Simulation summary

At the PET-OMAD-S+D3(BJ) (machine-learned potential) level, Hg2ZnTe3 [No. 44] ((010) biaxial strain, ε = +1.5%) (remark: without LO-TO splitting) shows a highest phonon wavenumber at q = 0 (without LO–TO splitting) of 186 cm^-1.